First-principles data

* monoclinic InGaZnO4 (No. 10), complex of Ga on the Zn site and an In vacancy, Ga and Zn ordered in rows, charge -2, on the In site with 6 O at 2.15 to 2.21 Å, atom: O with 1 Zn at 1.88 Å and 2 In at 2.06 Å, 2.4 Å from the defect: PBEsol ΔSCF on r2SCAN geometries (remark: such values missed their lab check) O 1s binding energy shift with respect to the corresponding site in the pristine bulk -1.51 eV, O 1s core-level binding energy shift relative to the average over O sites in the perfect crystal -1.75 eV